First-principles data

## gas-phase reaction ZrCl3(NiPr2) → ZrCl3(NHiPr) + propene
ωB97M-V//PBE0-D3(BJ) results
remark: not checked against measurements
ΔH‡_298K for a single step: 276.4 kJ mol⁻¹
Δ‡G (one step, 298 K, 1 bar): 271 kJ mol⁻¹
Δ‡G (one step, 500 K, 1 bar): 267 kJ mol⁻¹
Δ‡G (one step, 700 K, 1 bar): 264 kJ mol⁻¹

## gas-phase dissociative electron attachment e⁻ + Ir(CNMe) → Ir⁻ + CNMe, CNMe: methyl isocyanide
B2GP-PLYP-D3(BJ)//ωB97X-D3(BJ) results
remark: not checked against measurements
thermochemical onset at 0 K: 1.47 eV